Task: estimate the MACE-MPA-0 (machine-learned potential) result for V₂MoCr in #216.
Answer: frequency of the lowest Γ-point optical mode (negative values denote imaginary frequencies) 250.5 cm^-1